crystal  symmetry  case  functional  remark  work function [eV]  measured
HfN  P6_3/mmc  (10-10) surface, 8.1 Å thick layer  MS-B86bl  -  3.7  HfN (Fm-3m): work function 3.7 eV
GaAlGe  -  (110) film, about 11 Å thick (on the ordered crystal's own axes), with Cd for the outermost Al  HSE06  doubtful: this k-mesh is coarse for a metal  4.1  -
V2Pd  P4/nmm  (100) surface, 4.4 Å thick layer  r2SCAN  -  4.0  -
Sc4PdGa3  P4/mmm  (110) surface, 7.0 Å thick layer  HSE06  doubtful: the k-mesh, or the interpolation on it, may be too coarse  3.9  -
CaLa2Te3  P-3m1  (10-10) surface, 15.5 Å film  BLYP  -  3.1  -
LaSb  -  (110) film, about 15 Å thick, with Gd for the outermost La  r2SCAN  -  3.7  -
Pu2Pt  Pnma  (001) surface, 9.2 Å thick layer  optPBE-vdW  -  3.3  -
Mg2PdBi  P4/mmm  (110) surface, 7.0 Å film  MS-PBEl  -  3.9  -